formula & case & method & remark & transition-state energy relative to that on the clean surface, both referenced to the gas phase [eV] \\
\hline
the reaction Ru(cod)(CO)3* → Ru(cod)(CO)2* + CO* on Ru(0001) precovered with 7.5 NH per nm² & 1.59 nm² cell, cod: 1,5-cyclooctadiene & rev-vdW-DF2 & this method missed its lab check on clean surfaces' barriers; the layer has a lower arrangement that the search missed; the clean surface's value is doubtful & 0.97 \\